Simulation summary

We ran RPBE on r²SCAN geometries on Sn_Mo in a-MoN (arithmetic mean over sites) (remark: not checked against measurements; a learned potential made the glass) and found that its ΔE_sub, reference: bulk Sn, bulk Mo is 2.74 eV. When Ta in place of one Si atom 2.3 Å below the Mo/Si-terminated tetragonal MoSi2(110) surface is calculated with r²SCAN+rVV10 on rescaled rev-vdW-DF2 geometries (remark: the same calculation in rev-vdW-DF2 missed its lab check on pure metals), the substitution energy of Ta for Si relative to bulk Ta and bulk Si is 1.85 eV and the ΔE_seg (this site minus the equivalent site at 4.5 Å depth) is -0.42 eV. When substitutional H at a site 3.8 Å below the Ir(100) surface (H off-centre in the vacancy, vacancy formation energy included) is calculated with rev-vdW-DF2 (remark: this method missed its lab check on pure metals; the real surface reconstructs, unlike this one), the substitutional formation energy of H on the Ir site relative to ½ H2(g) and bulk Ir is 2.13 eV. We ran DFT-r2SCAN on Ge_Ta in a-Ta40W35Si25 (arithmetic mean over sites) (remark: not checked against measurements; a learned potential made the glass; only 2 sites gave a value) and found that its ΔE_sub, reference: bulk Ge, bulk Ta is 1.46 eV. When one Ta solute atom at a substitutional site 4.0 Å under the FM Co(0001) surface is calculated with r²SCAN+rVV10 on rescaled rev-vdW-DF2 geometries (remark: the same calculation in rev-vdW-DF2 missed its lab check on pure metals), the Ta-on-Co substitutional formation energy E_form with chemical potentials from the elemental solids (Co ferromagnetic) is 0.52 eV. When Zr in place of one Ir atom 0.6 Å below the Si-terminated IrSi(011) surface (axes b < a < c, Zr relaxes off the site) is calculated with r²SCAN+rVV10 on rescaled rev-vdW-DF2 geometries (remark: the same calculation in rev-vdW-DF2 missed its lab check on pure metals), the substitution energy of Zr for Ir relative to bulk Zr and bulk Ir is -0.11 eV. When Ir in place of one Al atom in the top plane of the Al/Ir-terminated IrAl(110) surface is calculated with BEEF-vdW on rescaled rev-vdW-DF2 geometries (remark: the same calculation in rev-vdW-DF2 missed its lab check on pure metals), the substitution energy of Ir for Al relative to bulk Ir and bulk Al is 2.84 eV and the ΔE_seg (this site minus the equivalent site at 4.4 Å depth) is -1.08 eV. When Si/Ti-terminated Ti5Si3(0001) with one Ti atom 1.1 Å below the surface replaced by Cu is calculated with r²SCAN+rVV10 on rescaled rev-vdW-DF2 geometries (remark: the same calculation in rev-vdW-DF2 missed its lab check on pure metals; the slab may have a lower magnetic state), the substitution energy of Cu for Ti relative to bulk Cu and bulk Ti is 2.00 eV and the ΔE_seg (this site minus the equivalent site at 3.8 Å depth) is 0.44 eV. We ran rev-vdW-DF2 on Nb in place of one Cu atom 1.8 Å below the Cu(100) surface (remark: this method missed its lab check on pure metals) and found that its substitution energy of Nb for Cu relative to bulk Nb and bulk Cu is 1.04 eV and its ΔE_seg (this site minus the equivalent site at 5.4 Å depth) is -0.06 eV. When one hydrogen atom replacing silicon 4.2 Å into CsCl-type RuSi from the (110) facet terminated by ruthenium and silicon (H off-centre in the vacancy, vacancy formation energy included) is calculated with r²SCAN+rVV10 on rescaled rev-vdW-DF2 geometries (remark: the same calculation in rev-vdW-DF2 missed its lab check on pure metals), the substitutional formation energy of H on the Si site relative to ½ H2(g) and bulk Si is 1.82 eV. We ran BEEF-vdW on rescaled rev-vdW-DF2 geometries on Nb in place of one Ta atom 4.6 Å below the Ta(110) surface (remark: the same calculation in rev-vdW-DF2 missed its lab check on pure metals) and found that its substitution energy of Nb for Ta relative to bulk Nb and bulk Ta is -0.01 eV. We ran PBEsol on r²SCAN geometries on Ta on Zr's site in amorphous Zr41Si11N48 (mean over sites) (remark: not checked against measurements; a learned potential made the glass) and found that its ΔE_sub, reference: bulk Ta, bulk Zr is 0.97 eV. When a single Ir-for-N substitution in the top atomic plane of a TiN(100) slab (off-site relaxation of Ir) is calculated with BEEF-vdW on rescaled rev-vdW-DF2 geometries (remark: the same calculation in rev-vdW-DF2 missed its lab check on pure metals; run without spin, though it may be magnetic), the substitution energy E_sub, Ir on N site, μ_Ir = μ(bulk Ir), μ_N = μ(NH3, gas) − 3/2 μ(H2) is 2.19 eV and the ΔE_seg (this site minus the equivalent site at 4.3 Å depth) is -4.56 eV. We ran DFT-r2SCAN on Bi_Cu in a-Cu50Ta50 (arithmetic mean over sites) (remark: not checked against measurements; a learned potential made the glass; only 2 sites gave a value) and found that its ΔE_sub, reference: bulk Bi, bulk Cu is 1.55 eV. When Zn_Hf in a-Hf41Si11N48 (arithmetic mean over sites) is calculated with PBEsol on r²SCAN geometries (remark: not checked against measurements; a learned potential made the glass), the ΔE_sub, reference: bulk Zn, bulk Hf is 3.11 eV. We ran BEEF-vdW on rescaled rev-vdW-DF2 geometries on a single Pd_Si defect 4.4 Å beneath the Si-terminated t-WSi2(112) surface (remark: the same calculation in rev-vdW-DF2 missed its lab check on pure metals) and found that its substitution energy of Pd for Si relative to bulk Pd and bulk Si is 2.11 eV. When Ni/Si-terminated NiSi(010) with one Si atom 5.0 Å below the surface replaced by Ru (lattice parameters b < a < c) is calculated with RPBE on rescaled rev-vdW-DF2 geometries (remark: the same calculation in rev-vdW-DF2 missed its lab check on pure metals), the substitution energy of Ru for Si relative to bulk Ru and bulk Si is 2.56 eV. When Nb in place of one Al atom in the top plane of the Al(111) surface is calculated with r²SCAN+rVV10 on rescaled rev-vdW-DF2 geometries (remark: the same calculation in rev-vdW-DF2 missed its lab check on pure metals), the substitution energy of Nb for Al relative to bulk Nb and bulk Al is -0.50 eV and the ΔE_seg (this site minus the equivalent site at 4.7 Å depth) is 0.77 eV. We ran DFT-r2SCAN on Ge_Ta in a-Ta50C25N25 (arithmetic mean over sites) (remark: not checked against measurements; a learned potential made the glass) and found that its ΔE_sub, reference: bulk Ge, bulk Ta is 3.03 eV. We ran RPBE on rescaled rev-vdW-DF2 geometries on ε-TaN(10-11), N-terminated, with one N at 4.8 Å depth replaced by Ta (off-site relaxation of Ta) (remark: the same calculation in rev-vdW-DF2 missed its lab check on pure metals; metastable, as a structure with a displaced host atom lies over 1 eV lower) and found that its substitution energy E_sub, Ta on N site, μ_Ta = μ(bulk Ta), μ_N = μ(NH3, gas) − 3/2 μ(H2) is 9.42 eV. When Nb in place of one Si atom 2.8 Å below the Si/Ti-terminated C54-TiSi2(131) surface (axes a < b < c) is calculated with BEEF-vdW on rescaled rev-vdW-DF2 geometries (remark: the same calculation in rev-vdW-DF2 missed its lab check on pure metals), the substitution energy of Nb for Si relative to bulk Nb and bulk Si is 1.12 eV and the ΔE_seg (this site minus the equivalent site at 4.6 Å depth) is -0.36 eV. When one Br solute atom at a substitutional site 5.2 Å under the FM Ni(100) surface is calculated with rev-vdW-DF2 (remark: this method missed its lab check on pure metals), the ΔE_sub for μ(Br) = E(HBr gas) − ½ E(H2 gas) and μ(Ni) = E(FM solid Ni) is 2.56 eV. When Be_Cu in a-Cu50Ta50 (arithmetic mean over sites) is calculated with DFT-r2SCAN (remark: not checked against measurements; a learned potential made the glass; only 2 sites gave a value), the ΔE_sub, reference: bulk Be, bulk Cu is -0.19 eV. When Ti_Co in CoSi2(110) (Co/Si-terminated, site depth 3.8 Å) (off-site relaxation of Ti) is calculated with BEEF-vdW on rescaled rev-vdW-DF2 geometries (remark: the same calculation in rev-vdW-DF2 missed its lab check on pure metals; metastable, as the impurity lies lower away from the site), the Ti-on-Co substitutional formation energy E_form with chemical potentials from the elemental solids (Co ferromagnetic) is 1.76 eV.